Computed values

r2SCAN+U, with a core hole predicts that Cu3Mo2O9 (space group P-1) (element: O) has a maximum O 1s core-level shift between sites (r2SCAN+U) of 0.78 eV.